Computed values

supported Cu_3 cluster on the θ-TaN(0001) surface with a complete NH layer in the next N positions, lowest-energy isomer identified, without surface reaction by r2SCAN+rVV10 (remark: this method missed its lab check; rests on an intact structure that is metastable against reacting with the surface; the program warned about an electronic state; the slab's magnetism may be an artefact; an idealized termination) → energy to detach one atom as an isolated adatom 1.10 eV
MgZnO$_{2}$ (Pmc21) with 6.25% of the Mg sites occupied by Sn (1.3×10²¹ cm⁻³), ordered alloy phase, periodic dopants in the neutral charge state, undoped r2SCAN lattice vectors, spin-orbit effects omitted by LAK on r2SCAN geometries (remark: not checked against measurements) → theoretical mean energy of the second-lowest impurity band in the gap (above the valence band edge) 1.58 eV, theoretical bottom of the second-lowest impurity band in the gap (above the valence band edge) 1.38 eV, theoretical top of the second-lowest impurity band in the gap (above the valence band edge) 1.62 eV, filling of the second-lowest impurity band in the gap 100 %, share on Sn of the second-lowest impurity band in the gap 31 %, share on Sn's neighbors of the second-lowest impurity band in the gap 52 %
OH-terminated α-cristobalite SiO$_{2}$(101) with 4.9 single Si-OH groups per nm², band of the O-H stretch of weakly hydrogen-bonded OH bonded to Si (one mode per cell) at the reacting site after the step O-H* + Hf(OiPr)4 → O-Hf(OiPr)3* + iPrOH, supercell cross-section 1.6 nm² by DFT (PBEsol) (remark: such values missed their lab check in r2SCAN+rVV10; another conformer than in r2SCAN+rVV10; the product may have lower forms) → harmonic wavenumber 3509 cm-1
RhAl (No. 221), vacancy-mediated Si diffusion, begun from Si on an Rh site and an Rh vacancy, lowest pair configuration with Si relocated to an Al site by PBEsol on r2SCAN geometries (remark: not checked against measurements; the host rearranges differently round the pair and the lone vacancy) → solute-vacancy binding energy (positive if they attract) 0.13 eV
Ge(111), with one H on each top Ge atom, etch step (*Ge)GeF3 + HF(g) → *GeH + GeF4(g) (HF breaking the last Ge-Ge back bond), 1.25 nm² cell by r2SCAN+rVV10 → change in the cell's outward dipole (at the transition state, from the surface before the step) -0.03 e Å, Hirshfeld charge of the reacting F atom (at the transition state) -0.19 e, Hirshfeld charge of the reacting H atom (at the transition state) 0.02 e, change in the cell's outward dipole (after the step, with any gaseous product gone, from the surface before the step) 0.60 e Å
single added water, H₂O or 2OH, in amorphous Ga–Zn–O (Ga:Zn = 2:1 at.), at a site beside a void where it rests at charge 0 as a whole molecule, with O bonded to Zn at 2.05 Å, Fermi level at the conduction band minimum, against water vapour by HISS (remark: a learned potential made the glass; not checked against measurements, and a related check on crystals missed; without dispersion; one site in one model) → formation energy (charge 0) -0.79 eV
amorphous ternary oxide containing gallium and zinc in a mole ratio of 1 to 1, Ga atom (bonded to 5 O; 3.97 Å from the defect) at an O vacancy holding two H (charge +2; as one H on metal and a hydroxyl; the missing O was bonded to 2 Ga and 1 Zn; nearest metals Ga at 1.5 Å, Zn at 2.4 Å, Ga at 2.5 Å, Zn at 3.1 Å and Zn at 3.3 Å) by HSE06 on r2SCAN geometries (remark: such values missed their lab check; a learned potential made the glass) → quadrupole coupling C_Q of ⁷¹Ga 22.6 MHz
alpha-Al$_{2}$O$_{3}$ (No. 167), defect pair of a substitutional Hf impurity at the Al site and a substitutional Ca impurity at the Al site, charge +2, spin 1, about C1 symmetry, nucleus: Al with 6 O at 1.79 to 2.20 Å, 2.2 Å from the atom with the most spin by PBEsol on HSE06 geometries (remark: the isotropic part lacks core polarization) → isotropic ²⁷Al hyperfine coupling a -6.74 MHz, axial ²⁷Al hyperfine coupling b (A∥ = a + 2b) 0.07 MHz
(2×2) reconstruction of clean GaAs(111)A, reaction Si2H6(g) → SiH3* + SiH3* (dissociative adsorption; SiH3 goes to the Ga atom and SiH3 to the As atom) at two bonded surface atoms (bare Ga and bare As), periodic surface cell, 1.66 nm² by rev-vdW-DF2//r2SCAN+rVV10 (remark: r2SCAN+rVV10 missed its lab check on barriers) → activation barrier (from the adsorbed state) 1.68 eV, transition-state energy (relative to the separated reactants) 1.35 eV, reverse barrier 1.48 eV, overall barrier (largest rise from any state to a later one) 1.68 eV
SiH$_{2}$I$_{2}$* dissociation into SiHI$_{2}$* and H* on Si-terminated TaSi$_{2}$(10$\bar{1}$2) with 7.9 preadsorbed Br atoms per nm², cell cross-section 1.53 nm^2 by harmonic transition-state theory on rev-vdW-DF2 (remark: this method missed its lab check on clean surfaces' barriers; the layer has a lower arrangement that the search missed; the surface itself rearranges; the layer rearranges into a higher form than its reference, and a lower one may exist; may include a further rebuilding of the surface; the barrier may be far too high, as the top wasn't joined to the reactant; no saddle, as the path falls straight to the products) → log10 of the reaction probability per collision from the gas (300 °C, if the layer doesn't block it) -18.7
reaction [As(C$_{3}$H$_{2}$O$_{4}$)(OH)$_{4}$]⁻(aq) ⇌ [AsO$_{2}$(C$_{3}$H$_{2}$O$_{4}$)(OH)]²⁻(aq) + H$_{2}$O + H⁺(aq), ligand, in any protonation state: malonate by PBE0-D3(BJ)/SMD//B3LYP-D4 with no outer waters and a literature proton hydration energy (remark: the same calculation in ωB97M-V/SMD missed its lab check; the method's mean absolute error on like measurements is 4.1 log units) → pKa at 25 °C 7.8
SiMe3(OH) adsorbed on bare monoclinic HfO2(-111), coverage 0.76 per nm², intact by r2SCAN+rVV10 (remark: at best metastable, as a reacted form is lower in r2SCAN+rVV10) → deformation energy of the surface 0.38 eV, deformation energy of the adsorbate 0.11 eV, interaction energy of the deformed adsorbate and surface -2.13 eV, nonlocal dispersion term of the adsorption energy -0.43 eV